Within r2SCAN+rVV10 with HSE06 band edges, P-6m2 InSe(0001) on P63/mmc GaS(0001) is found to have a barrier height for holes going from the film to the substrate of 0.426 eV and a barrier height for electrons going from the substrate to the film of -0.750 eV. PbI2 on GaSe was studied in r2SCAN+rVV10, where its binding energy per unit area equals 9.81 meV Å⁻², its interfacial distance equals 3.67 Å and its interfacial dipole equals -0.0242 eV. In₀.₀₆₂₅Al₀.₁₈₇₅Ga₀.₇₅N/GaN grown on GaN(0001) was studied in HSE06 with spin–orbit coupling, where its barrier height for electrons going from the first layer to the second layer equals -0.0399 eV, its calculated band gap Eg of the first layer equals 3.31 eV and its calculated band gap Eg of the second layer equals 3.22 eV. C2/m Nb2Se(001) on I-42d MgGeAs2(110) was studied in r2SCAN+rVV10, where its shortest interatomic distance across the interface equals 2.51 Å and its interfacial dipole equals -1.42 eV. Ga3Ru on amorphous HfO2 was studied in r²SCAN (remark: a learned potential made the glass; this method failed a lab check: effective work function on HfO₂), where its EWF equals 3.94 eV. Within r2SCAN+rVV10, P4/mmm FePt(001) on Pnma Sr2Sn(001) is found to have a shortest interatomic distance across the interface of 2.73 Å and an interfacial dipole of 2.55 eV. hexagonal VB₂(101̄2) on tetragonal InBi(001) was studied in r2SCAN+rVV10, where its interfacial work of separation equals 1.96 J/m², its shortest interatomic distance across the interface equals 2.43 Å and its contact potential difference Φ(film) − Φ(substrate) equals -0.576 eV. rhombohedral BaGeF₆(011̄2) covered by cubic RuSi(100) was studied in r2SCAN+rVV10 with HSE06 band edges, where its barrier height for holes going from the film to the substrate equals 6.20 eV and its barrier height for electrons going from the substrate to the film equals -1.66 eV. Within r2SCAN+rVV10, bilayer AuI (remark: this method failed a lab check: normal stiffness) is found to have a normal stiffness of 37.7 GPa/nm. P42/m La2Pd2O5(110) on Fd-3m ZnAl2O4(111) was studied in r2SCAN+rVV10 with HSE06 band edges, where its barrier height for holes going from the film to the substrate equals 1.09 eV and its barrier height for electrons going from the substrate to the film equals -2.08 eV. Within r2SCAN+rVV10, rhombohedral IrF₃(101̄4) on cubic ZnSe(110) is found to have an interfacial work of separation of 1.87 J/m², a shortest interatomic distance across the interface of 1.93 Å and an interfacial dipole of 2.27 eV. bcc Li(100) on cubic Ta₃Al₂C(100) was studied in r2SCAN+rVV10, where its shortest interatomic distance across the interface equals 2.07 Å and its contact potential difference Φ(film) − Φ(substrate) equals -1.26 eV.